formula  space group  system  theory  remark  result
bare MgO(100)  -  surface Mg atom (bonded to 5 O, and to I of the adsorbate; level with the adsorbate-free surface's top heavy atom; one of 2 alike) beside intact adsorbed SiH2I2, coverage 0.71 per nm²  r²SCAN on r²SCAN+rVV10 geometries  -  Mg Bader charge (ground state) 1.67 e; atoms-in-molecules (AIM) charge on Mg with the core vacancy present and its charge counted 2.23 e
gaseous Hf(allyl)(NMe2)3⁻  -  doublet, anion of: (allyl)tris(dimethylamido)hafnium  ωB97X-D3(BJ)  -  shortest center-to-ligand Hf-C distance 2.338 angstrom; maximum centre-to-ligand Hf–C distance 2.413 angstrom; shortest center-to-ligand Hf-N distance 2.096 angstrom; maximum centre-to-ligand Hf–N distance 2.146 angstrom; θ$_{min}$(N–Hf–N) 97 deg; θ$_{max}$(N–Hf–N) 109 deg
(0001)-oriented β-Si$_{3}$N$_{4}$ with 6.0 NH$_{2}$ and 6.0 NH surface species per nm²  -  band of the symmetric C-H stretch of CH3 bonded to N (mixed with the C-H stretch of CH2 bonded to C and N; one mode per cell) at the reacting site before the step N-Hf(NH2)(NEtMe)2* + NH3 → N-Hf(NH2)2(NEtMe)* + HNEtMe (earlier: Hf(NEtMe)4 binds at N-H and loses NEtMe as HNEtMe, then NH3 replaces the grafted group's NEtMe with NH2, releasing HNEtMe), 1.5 nm² cell  r²SCAN+rVV10  not checked against measurements  absolute IR intensity A per cell (E-field perpendicular to the surface) 110 km/mol
Si dangling bond (backed by three O) with added F near the interface of nitrided SiO2 on Si(110)  -  6.1 Å into the amorphous SiO2 from interface 1  HSE06  one site in one model; shallow levels aren't counted; a lower structure may be missing  stable charge state throughout the Si band gap 0.00 e
GaP  -  V$_{P}$–N$_{P}$ center, charge 0, spin 1/2, about C1 symmetry, nucleus: N with 4 Ga at 2.03 to 2.06 Å, part of the defect, 2.06 Å from the atom with the most spin  HSE06  this charge is never the stable one  N$_{p}$↑ − N$_{p}$↓ in the atom's PAW sphere 0.044 electrons
Mo  Im-3m  (100) cleavage through a layer of substitutional Ca on Mo sites, 2.52 Ca per nm² or 1 per 4 primitive cells of the plane, neutral cell, cut between atomic planes 1.58 Å apart  PBEsol on rescaled r²SCAN geometries  not checked against measurements; may be of another magnetic state  rigid ΔW$_{sep}$ per Ca atom (doped minus pure crystal) -3.21 eV; σ$_{max}$ of the rigid traction–separation curve (estimated at the r²SCAN peak position) 34.8 GPa; estimated change in peak cohesive stress (σ$_{max}$ − σ$_{max}$,pure)/σ$_{max}$,pure at the r2SCAN peak-traction opening -17.6 %
rocksalt-structured AlN with 12.5% of its cation sites taken by Zn and 4.17% by W  -  stress-free, one quasi-random Al40Zn6W2N48 cell  r²SCAN+rVV10  -  V per cation 17.14 Å³
the reactant complex of the gas-phase ligand exchange MoI4 + SiCl4 → MoClI3 + SiCl3I  -  triplet  ωB97M-V//ωB97X-D3(BJ)  not checked against measurements  enthalpy at 298 K with respect to the infinitely separated reactants -12.2 kJ mol⁻¹
AlN  -  Mo$_{Al}$, charge +1, spin 1, about C3v symmetry, nucleus: Al with 4 N at 1.89 to 1.91 Å, 3.22 Å from the atom with the most spin, mean of 3 alike  DD-PBE0 on HSE06 geometries  the isotropic part lacks core polarization  ²⁷Al isotropic hyperfine coupling constant 7.86 MHz; axial part b of the aluminum-27 hyperfine interaction (A∥ = A$_{iso}$ + 2b) 0.97 MHz
zinc blende BeO with Zn on 33.3% of the cation sites  -  stress-free, one quasi-random Be32Zn16O48 cell  r²SCAN+rVV10  -  average AIM (Bader) charge of Be 1.76 e; average AIM (Bader) charge of Zn 1.27 e; average AIM (Bader) charge of O -1.60 e
added Ti atom in a-SiO$_{2}$  -  charge +3, Fermi level at mid-gap, mean over cells' lowest sites  DD-PBE0 on r²SCAN geometries  not checked against measurements; a learned potential made the glass  solution energy referenced to the isolated Ti atom -2.32 eV
reaction (CH3)2NNH2* → N(CH3)2* + NH2* on Rh(111) precovered with 1.9 (MeCp) per nm²  -  1.57 nm² cell  optB88-vdW//rev-vdW-DF2  the same calculation in rev-vdW-DF2 missed its lab check on clean surfaces' barriers; any barrier to entering the layer is left out  apparent activation energy relative to the gas-phase reactant -1.02 eV
layer of adsorbed dimethylacetamidinate ligands on the Al-terminated (100) facet of NiAl  -  1.49 nm² cell, Me-amd: N,N'-dimethylacetamidinate  RPBE//rev-vdW-DF2  not checked against measurements; a forced packing, past saturation  average formation energy per adsorbate at a coverage of 4.7 nm⁻², relative to gas-phase CH$_{4}$, NH$_{3}$ and H$_{2}$ 6.05 eV
H-covered Si(001)-2×1, strained by +1.5% in its plane  -  reaction Si3H8(g) + H* → SiH3* + Si2H6(g) (exchange with a surface group; the molecule's Si atom gives one of its own H atoms to the leaving group, and takes the surface's) at a surface Si atom, 2.44 nm² cell  transition-state theory on RPBE//r²SCAN+rVV10  not checked against measurements  common logarithm of the barrier-crossing frequency per free site, in s⁻¹, from the gas at 1 Torr and 400 °C -14.3; common logarithm of the barrier-crossing frequency per free site, in s⁻¹, from the gas at 1 Torr and 600 °C -10.6; common logarithm of the barrier-crossing frequency per free site, in s⁻¹, from the gas at 1 Torr and 800 °C -8.2; common logarithm of the barrier-crossing frequency per free site, in s⁻¹, from the gas at 1 Torr and 1000 °C -6.6
gas-phase ligand exchange AlH(CH3CH(CH3)O)(CH3) + SiH4 → AlH2(CH3CH(CH3)O) + SiH3CH3  -  -  ωB97X-D3(BJ)  -  entropy change of the reaction at 298 K and 1 bar 9.5 J/(mol K); zero-point energy correction to the reaction enthalpy 2.6 kJ mol⁻¹
Ru at the coherent Cu(111)/bilayer h-BN interface  -  one solute atom per 0.66 nm², matched at 1:1 surface cells, rotated by 0°, BN strained by 0.7% and 0.7%  RPBE+D4  not checked against measurements; an idealized interface, with no sites tried inside the BN  E$_{seg}$,min (from a bulk Cu substitutional site, negative if bound) 0.12 eV
Pt on Si's site near the interface of pseudomorphic Si0.75Ge0.25 on Si(001)  -  2.1 Å into the Si0.75Ge0.25 from interface 1, at a site bonded to 4 Si  HSE06  one site in one model; shallow levels aren't counted  equilibrium charge state with E$_{F}$ = E$_{VBM}$ of Si$_{0.75}$Ge$_{0.25}$ 0.00 e; stable charge state at the CBM of Si$_{0.75}$Ge$_{0.25}$ -1 e
Y adatom on free-standing 1L 1H-MoSe$_{2}$ with a MoSe6 nanopore (one Mo and all six Se bonded to it absent)  -  -  HSE06+rVV10 on r²SCAN+rVV10 geometries  not checked against measurements; the empty opening is metastable; leaving the opening costs more  through-plane migration barrier across the sheet from the deepest site 0.17 eV
gaseous WOCl4(OMe2)  -  name: tetrachloro(dimethyl ether)oxotungsten  binary-encounter-Bethe (BEB) theory on G0W0 levels//ωB97X-D3(BJ)  not checked against measurements  k$_{iz}$ (Maxwellian, T$_{e}$ = 2 eV) 4.7e-16 m³/s; k$_{iz}$ (Maxwellian, T$_{e}$ = 3 eV) 4.6e-15 m³/s; k$_{iz}$ (Maxwellian, T$_{e}$ = 5 eV) 3.3e-14 m³/s; k$_{iz}$ (Maxwellian, T$_{e}$ = 10 eV) 1.8e-13 m³/s
Ni(CH$_{2}$CHCH$_{2}$)(CH$_{2}$CHCH)–H bond-breaking step Ni(CH$_{2}$CHCH$_{2}$)$_{2}$* → Ni(CH$_{2}$CHCH$_{2}$)(CH$_{2}$CHCH)* + H* on Si-terminated NiSi$_{2}$(111) with 2.6 N(CH$_{3}$)$_{2}$ nm⁻² preadsorbed  -  1.15 nm² cell  rev-vdW-DF2  -  length of the breaking C-H bond in the transition state 1.59 angstrom; magnitude of the imaginary frequency at the transition state in the rigid-slab approximation 809 cm-1; total net Bader charge of the adsorbed species in the TS geometry -1.84 e; ZPE correction to the forward barrier -0.20 eV
rhombohedral YOF  R-3m  Be$_{Y}$  DD-RSH-CAM  a charge may not be stable; the carriers may be the host's own; the host's gap may be too wide; this method missed its lab check  (3+/2+) level relative to the valence band maximum 2.24 eV; (3+/2+) level's depth below the conduction band minimum 6.29 eV; (2+/+) level relative to the valence band maximum 2.48 eV; (2+/+) level's depth below the conduction band minimum 6.05 eV
OsSi  Pm-3m  freestanding (111) thin film (t = 0.42 nm), 5 atomic layers, both faces Si-terminated  RPBE on rescaled r²SCAN geometries  -  electronic density of states at the Fermi energy, N(E$_{F}$) 0.823 states/(eV atom)
tetragonal TiPbO$_{3}$  P4mm  Pd$_{Ti}$  r²SCAN with HSE06 band edges  a further charge may be stable  highest stable defect charge state 0.00 e; minimum stable charge q$_{min}$ -4 e
gaseous BHCl  -  name: chlorohydridoboron  binary-encounter-Bethe (BEB) theory on G0W0 levels//ωB97X-D3(BJ)  not checked against measurements  total EI cross section (10 eV) 0.114 Å²; total EI cross section (12 eV) 0.319 Å²; total EI cross section (15 eV) 0.877 Å²; total EI cross section (20 eV) 2.29 Å²; total EI cross section (30 eV) 4.19 Å²; total EI cross section (50 eV) 5.60 Å²